{"formula": "Al vacancy near the SiO2/polar-Al0.25Ga0.75N interfaces", "case": "3.9 Å deep in Al0.25Ga0.75N from interface 2, the N-polar (000-1) face of Al0.25Ga0.75N in contact with SiO2, 4-fold N coordinated", "xc": "HSE", "remark": "one site in one model; the defect moves or rebonds away from this site; not converged with the cell's size; this method missed its lab check", "vertical level above valence band of Al0.25Ga0.75N (charge +4 to +3) [eV]": 0.78, "relaxation energy after the vertical transition (charge +4 to +3) [eV]": 0.76, "mass-weighted displacement ΔQ between the charge states (+4/+3) [amu^½ Å]": 1.7}